Computed values

compound & space group & system & theory & remark & calculated VBM–CBM gap [eV] \\
\hline
W$_2$CrSe$_4$Te$_2$ & #156 & -1.2% uniaxial deformation along [0001] & HSEsol & not the ground state; doubtful & 1.2 \\